## Pca21 HfO2(110) on F-43m BeSe(110)
r²SCAN+rVV10 results
ideal work of separation: 1.70 J/m²
smallest cross-interface atomic separation: 1.61 Å
dipole-induced potential shift at the interface: -3.25 eV